compound & space group & case & theory & remark & result \\
\hline
gas-phase dissociation SH(OiPr) → SH + OiPr & - & - & CCSD(T)//ωB97X-D3(BJ) & not checked against measurements & 0 K bond dissociation energy 2.62 eV \\
wet-etch step in which aqueous OH⁻ breaks the Sn-O bond of the SnO$_{2}$ cluster model Sn(OH)$_{2}$F-OSn(OH)$_{3}$ & - & 1 M etchant, +3 explicit H2O, hydrolytic cleavage & ωB97M-V/SMD//B3LYP-D4 & this method missed its lab check; the change with temperature is unreliable; the metal has fewer neighbors than in many solids, so may react far more easily than its film; the metal may hold too few waters; ωB97M-V's barriers on metals are below measured ones; forms with a further bridge, which can be much lower, were left out & activation free energy at 80 °C (largest rise from the reactants or any earlier minimum) 49.3 kJ/mol; log10 of the Eyring rate constant per bond (s⁻¹) at 80 °C and 1 M etchant 5.6 \\
TaBr* + H* → Ta* + HBr* on TaSi$_{2}$ (10$\bar{1}$2), Si-terminated surface & - & - & optB88-vdW//rev-vdW-DF2 & the same calculation in rev-vdW-DF2 missed its lab check; the saddle is mainly another motion than the bond's breaking & activation energy relative to the separately adsorbed reactants 2.78 eV \\
free-standing (100)-oriented anatase TiO$_{2}$ film (I41/amd, 12 cation layers thick) & - & zero adsorbate coverage & r2SCAN on r2SCAN+rVV10 geometries & not checked against measurements & surface formation energy (mean of both faces) 0.79 J/m2; magnitude of the vacuum-level offset between the two faces 0.03 eV \\
AlN:In (33.3 cat%), layered hexagonal structure with the layers fixed flat & - & pinned to the wurtzite polymorph's (0001) surface mesh, biaxial in-plane strain of -1%, cation disorder from a single Al$_{32}$In$_{16}$N$_{48}$ SQS & PBEsol & the same calculation in HSE06 missed its lab check & computed VBM–CBM gap (counting any defect levels) 1.86 eV \\
gaseous NiOBr & - & name: bromooxonickel & ωB97X-D3(BJ) & - & Hirshfeld atomic charge of Ni 0.46 e; Hirshfeld atomic charge of O -0.21 e; Hirshfeld atomic charge of Br -0.25 e; Hirshfeld spin on Ni 1.74; Hirshfeld spin on O 1.16; Hirshfeld spin on Br 0.11 \\
HfZrO$_{4}$ & Pc & Mn on the Hf site, net spin moment: 4 μB for charge -1, 5 μB for charge -2 & r2SCAN & the host also self-traps holes; such values missed their lab check & photoluminescence linewidth at 0 K for recombination of a valence-band hole with the defect in charge state -2 0.52 eV \\
Co$_{5}$B$_{16}$ & Pmma & - & rev-vdW-DF2 & not checked against measurements & formation energy per atom -0.17 eV atom⁻¹ \\
the reaction ScCp2* + AlH3Cl* → ScHCp2* + AlH2Cl* on Al/Sc-terminated Al3Sc(111) & - & - & RPBE//rev-vdW-DF2 & this method puts whole depositions too far uphill & reaction energy for separately adsorbed reactants and products -0.40 eV \\
amorphous InGaZnO$_{4}$ capped with amorphous Al$_{2}$O$_{3}$ & - & O atom (bonded to 2 Zn at 2.03 to 2.08 Å and 2 In at 2.11 to 2.14 Å; 7.0 Å into the amorphous InGaZnO4 from the interface) in a stack & HSE06 & one small model of the interface & ground-state O partial charge from intrinsic atomic orbitals -1.05 e \\
H interstitial near the Si(001) interface with Si$_{2}$N$_{2}$O & - & amorphous Si$_{2}$N$_{2}$O layer, 4.5 Å away from interface 2, bonded to 1 nitrogen when the charge is +1 and to 2 silicon when it is -1 & HISS & one site in one model; one charge is only metastable; its depth differs with its charge; the same calculation in HSE06 missed its lab check & thermodynamic transition level ε(+1/0) relative to the Si valence band maximum 4.29 eV; thermodynamic transition level ε(+1/-1) relative to the Si valence band maximum 2.20 eV \\
short-circuited Mo(110)/ZrO$_{2}$(001)/Mo(110) capacitor with a polar Pca2_1 film & - & 4 cation planes thick, bcc Mo strained to fit the film, abrupt single-domain model, polarization counted from cubic fluorite, polarity named as it started & r2SCAN+rVV10 & not checked against measurements & average out-of-plane polar cation–anion displacement in the bulk 0.29 angstrom \\
NiAl (CsCl structure) Σ3 (112)[1$\bar{1}$0] STGB containing Ru substituted for Al & - & areal solute density 1.24 atoms/nm² & PBEsol & not checked against measurements; a lower, rearranged form isn't counted & ΔE$_{seg}$, most stable site, referenced to the like site in bulk NiAl (negative for binding) -0.49 eV \\
ZrSiO$_{4}$ & I4$_{1}$/amd & O vacancy adjacent to an O vacancy, lowest-energy configuration for each charge state & HSE06 & not checked against measurements & minimum principal component of the elastic dipole tensor for q = 0 (positive = expansive) -10.7 eV; intermediate eigenvalue of the elastic dipole tensor in charge state 0 (positive for lattice expansion) -4.4 eV; elastic dipole tensor, max. principal value (q = 0, > 0 for expansion) -4.2 eV \\
gas-phase reaction BCl3 + NH3 → BCl2(NH2) + HCl & - & - & ωB97M-V//PBE0-D3(BJ) & not checked against measurements & enthalpy of reaction at 298 K -54.5 kJ/mol; Gibbs energy change on reaction at 298 K and 1 bar -54 kJ/mol; Gibbs energy change on reaction at 500 K and 1 bar -54 kJ/mol; Gibbs energy change on reaction at 700 K and 1 bar -55 kJ/mol \\
wurtzite GaN alloyed with Sr and Ge at 16.7% and 16.7% of the cation sites, respectively & - & σ = 0, monodomain, single SQS configuration, Ga$_{32}$Sr$_{8}$Ge$_{8}$N$_{48}$ & LDA & the same calculation in r2SCAN+rVV10 missed its lab check; linear only in small strains; functionals disagree widely & piezoelectric tensor component d$_{33}$ 2.7 pm/V; effective thin-film piezoelectric constant d33,f, clamped in plane, along c 1.39 pm/V \\